First-principles data

Task: estimate the HSE06 result for an atomically thin sheet of zirconium(IV) selenide.
Answer: calculated energy band gap 1.05 eV

Q: What does GGA-PBEsol give for hexagonal ordered Ta₀.₅Nb₀.₅C (space group P6̄) (ε_biax = -2% in the (101̄0) plane)?
A: The calculated energy band gap is 0.00 eV.

Task: estimate the HSE06 result for cubic aluminium nitride (space group Fm3̄m) (ε_biax = -4.5% in the (110) plane).
Answer: calculated energy band gap 4.92 eV
As measured, unstrained AlN (wurtzite, P63mc) has a band gap of 6.2 eV (300 K, direct).

Q: What does GLLB-SC give for tetragonal HfGeZrTiO₈ (space group I4̄) (ε_biax = +1.6% in the (001) plane)?
A: The calculated energy band gap is 5.41 eV.